DFT results

* amorphous mixed oxide of indium, gallium and zinc in the atomic proportions 5:1:6, O atom (bonded to 2 In and 2 Zn; 2.96 Å from the defect) at an O vacancy holding two H (charge 0; as two H on metals; the missing O was bonded to 1 In and 2 Zn; nearest metals Zn at 1.9 Å, In at 2.1 Å, Zn at 2.1 Å, Zn at 2.8 Å and Zn at 3.0 Å): r²SCAN (remark: not checked against measurements; a learned potential made the glass; includes a lasting rearrangement of the glass; with the core hole its sign may differ) initial-state O 1s binding-energy shift (relative to its element's mean in the defect-free film) -0.12 eV, initial-state O 1s binding-energy shift (relative to the same atom without the defect) 0.08 eV
* amorphous mixed oxide of indium, gallium and zinc in the atomic proportions 1:3:6, O atom (bonded to 4 Zn; 2.19 Å from the defect) at an O vacancy with one H 3.6 Å away (charge -1; as H on metal; the missing O was bonded to 4 Zn; the metals nearest to the vacant site are Zn at 1.6 Å, In at 1.6 Å, Zn at 1.9 Å, Zn at 3.3 Å and Zn at 3.5 Å): r²SCAN (remark: not checked against measurements; a learned potential made the glass; metals trap two of the electrons, and in HSE06 such forms are almost never as stable as charge +1; without the cell's charged background, about 0.2 eV higher per unit of positive charge; with the core hole its sign may differ) initial-state O 1s binding-energy shift (relative to its element's mean in the defect-free film) -0.16 eV, initial-state O 1s binding-energy shift (relative to the same atom without the defect) -0.32 eV
* amorphous Ga-Zn oxide (Ga:Zn = 1:1), O atom (bonded to 3 Ga; 3.74 Å from the defect) at an O vacancy (charge +2; the missing O was bonded to 2 Ga and 2 Zn; nearest metals Ga at 1.8 Å, Ga at 2.0 Å, Zn at 2.1 Å, Zn at 2.6 Å and Zn at 3.4 Å): r²SCAN (remark: not checked against measurements; a learned potential made the glass; without the cell's charged background, about 0.2 eV higher per unit of positive charge; with the core hole its sign may differ) initial-state O 1s binding-energy shift (relative to its element's mean in the defect-free film) 0.55 eV, initial-state O 1s binding-energy shift (relative to the same atom without the defect) 0.64 eV
* amorphous mixed oxide of indium, gallium and zinc in the atomic proportions 2:3:1, O atom (bonded to 2 In and 1 Ga; 2.75 Å from the defect) at an O vacancy with one H 2.9 Å away (charge -1; as H on metal; the missing O was bonded to 2 In and 2 Ga; the metals nearest to the vacant site are Zn at 0.9 Å, In at 2.2 Å, In at 2.4 Å, Ga at 2.6 Å and Zn at 3.4 Å): r²SCAN (remark: not checked against measurements; a learned potential made the glass; metals trap two of the electrons, and in HSE06 such forms are almost never as stable as charge +1; without the cell's charged background, about 0.2 eV higher per unit of positive charge; with the core hole its sign may differ) initial-state O 1s binding-energy shift (relative to its element's mean in the defect-free film) -0.43 eV, initial-state O 1s binding-energy shift (relative to the same atom without the defect) 0.10 eV
* non-crystalline In-Zn oxide of metal composition In:Zn = 2:1, O atom (bonded to 1 In and 3 Zn; to 2 In and 3 Zn without the defect; 3.33 Å from the defect) at an O vacancy holding two H (charge 0; as two H on metals; the missing O was bonded to 2 In and 2 Zn; nearest metals Zn at 2.1 Å, In at 2.3 Å, In at 2.5 Å, In at 3.0 Å and Zn at 3.3 Å): r²SCAN (remark: not checked against measurements; a learned potential made the glass; includes a lasting rearrangement of the glass; with the core hole its sign may differ) initial-state O 1s binding-energy shift (relative to its element's mean in the defect-free film) -0.10 eV, initial-state O 1s binding-energy shift (relative to the same atom without the defect) 0.01 eV
* amorphous form of InGaZnO4, O atom (bonded to 2 In and 1 Ga; 3.43 Å from the defect) at interstitial H (charge +1; as a hydroxyl; nearest metals Ga at 2.5 Å, Ga at 2.5 Å, In at 2.8 Å, In at 2.8 Å and Ga at 3.2 Å): r²SCAN (remark: not checked against measurements; a learned potential made the glass; includes a lasting rearrangement of the glass; without the cell's charged background, about 0.2 eV higher per unit of positive charge; with the core hole its sign may differ) initial-state O 1s binding-energy shift (relative to its element's mean in the defect-free film) -0.57 eV, initial-state O 1s binding-energy shift (relative to the same atom without the defect) -0.20 eV
* amorphous mixed oxide of indium, gallium and zinc in the atomic proportions 2:1:2, O atom (bonded to 2 In and 1 Ga; 2.80 Å from the defect) at an O vacancy holding one H (charge +1; as H on metal; the missing O was bonded to 1 In, 1 Ga and 1 Zn; nearest metals Ga at 1.9 Å, Zn at 2.2 Å, Zn at 2.7 Å, In at 3.0 Å and Ga at 3.7 Å): r²SCAN (remark: not checked against measurements; a learned potential made the glass; without the cell's charged background, about 0.2 eV higher per unit of positive charge; with the core hole its sign may differ) initial-state O 1s binding-energy shift (relative to its element's mean in the defect-free film) 0.58 eV, initial-state O 1s binding-energy shift (relative to the same atom without the defect) 0.06 eV
* non-crystalline Ga-Zn oxide of metal composition Ga:Zn = 5:1, O atom (bonded to 2 Ga and 2 Zn; to 1 Ga and 2 Zn without the defect; 3.28 Å from the defect) at interstitial H (charge +1; as a hydroxyl; nearest metals Ga at 2.4 Å, Ga at 2.4 Å, Ga at 2.6 Å, Zn at 2.7 Å and Zn at 3.1 Å): r²SCAN (remark: not checked against measurements; a learned potential made the glass; without the cell's charged background, about 0.2 eV higher per unit of positive charge; with the core hole its sign may differ) initial-state O 1s binding-energy shift (relative to its element's mean in the defect-free film) -0.55 eV, initial-state O 1s binding-energy shift (relative to the same atom without the defect) 0.44 eV
* non-crystalline In-Ga oxide of metal composition In:Ga = 1:2, O atom (bonded to 2 In and 2 Ga; 3.16 Å from the defect) at interstitial H (charge -1; as a hydroxyl; nearest metals Ga at 2.4 Å, Ga at 2.5 Å, Ga at 2.5 Å, In at 2.9 Å and Ga at 3.2 Å): r²SCAN (remark: not checked against measurements; a learned potential made the glass; metals trap two of the electrons, and in HSE06 such forms are almost never as stable as charge +1; without the cell's charged background, about 0.2 eV higher per unit of positive charge; with the core hole its sign may differ) initial-state O 1s binding-energy shift (relative to its element's mean in the defect-free film) 0.04 eV, initial-state O 1s binding-energy shift (relative to the same atom without the defect) -0.29 eV
* non-crystalline In-Ga oxide of metal composition In:Ga = 3:1, O atom (bonded to 4 In; 2.94 Å from the defect) at an O vacancy (charge 0; the missing O was bonded to 4 In; nearest metals In at 1.7 Å, In at 2.2 Å, In at 2.4 Å, In at 2.8 Å and In at 3.3 Å): r²SCAN (remark: not checked against measurements; a learned potential made the glass; it may ionize in a larger cell; with the core hole its sign may differ) initial-state O 1s binding-energy shift (relative to its element's mean in the defect-free film) 0.17 eV, initial-state O 1s binding-energy shift (relative to the same atom without the defect) -0.07 eV
* amorphous form of In2O3, O atom (bonded to 4 In; 3.12 Å from the defect) at interstitial H (charge +1; as a hydroxyl; nearest metals In at 2.4 Å, In at 2.4 Å, In at 2.5 Å, In at 2.7 Å and In at 3.5 Å): r²SCAN (remark: not checked against measurements; a learned potential made the glass; the structure isn't a minimum in HSE06; without the cell's charged background, about 0.2 eV higher per unit of positive charge; with the core hole its sign may differ) initial-state O 1s binding-energy shift (relative to its element's mean in the defect-free film) 0.06 eV, initial-state O 1s binding-energy shift (relative to the same atom without the defect) 0.34 eV
* amorphous mixed oxide of indium, gallium and zinc in the atomic proportions 1:3:2, O atom (bonded to 1 In and 2 Ga; 3.48 Å from the defect) at an O vacancy holding one H (charge +1; as H on metal; the missing O was bonded to 3 Ga; nearest metals Ga at 1.8 Å, Ga at 1.8 Å, Ga at 3.3 Å, Ga at 3.4 Å and Ga at 3.4 Å): r²SCAN (remark: not checked against measurements; a learned potential made the glass; without the cell's charged background, about 0.2 eV higher per unit of positive charge; with the core hole its sign may differ) initial-state O 1s binding-energy shift (relative to its element's mean in the defect-free film) -0.20 eV, initial-state O 1s binding-energy shift (relative to the same atom without the defect) -0.25 eV